Simulation summary

LiSbP₂S₆ (R3, No. 146); DD-r2SCANH with spin-orbit coupling; smallest vertical gap relative to the band gap E_g, both from DD-r2SCANH: 0.50 eV